Computed values

crystal & symmetry & case & functional & remark & smallest-magnitude principal value of the ²⁹Si hyperfine tensor [MHz] & intermediate-magnitude principal value of the ²⁹Si hyperfine tensor [MHz] & silicon-29 hyperfine interaction along the principal axis of strongest coupling [MHz] \\
\hline
diamond cubic Si & Fd-3m & Ta on Si's site, charge 0, spin 1/2, about D2d symmetry, nucleus: Si with 4 Si at 2.35 to 2.36 Å, 7.71 Å from the atom with the most spin, mean of 8 alike & DFT-HSE06 & the isotropic part lacks core polarization & -1.47 & -1.64 & -1.77 \\